Calculated properties

Within r2SCAN+rVV10, CsYCdCl6 (space group P312, no. 149) is found to have a formation energy of -2.21 eV atom⁻¹.
Within DFT-r2SCAN, BaZr(IO3)6 (space group P-1, no. 2) is found to have a formation energy of -0.98 eV atom⁻¹.
Cs3Ag(SeO4)2 (space group P-3m1, no. 164) was studied in DFT-r2SCAN, where its formation energy equals -1.28 eV atom⁻¹.
C10H18N2O7 (space group Pc, no. 7) was studied in r2SCAN+rVV10, where its formation energy equals -0.50 eV atom⁻¹.
CaN2Br2 (space group C2/m) was studied in r2SCAN+rVV10, where its formation energy equals -1.39 eV atom⁻¹.
Within DFT-r2SCAN, cubic perovskite KCdF3 is found to have a formation energy of -2.68 eV atom⁻¹.
Within DFT-r2SCAN, Nb2BS MAX phase is found to have a formation energy of -1.02 eV atom⁻¹.
Within DFT-r2SCAN, Rb5PaO5 (space group C2/c, no. 15) is found to have a formation energy of -2.20 eV atom⁻¹.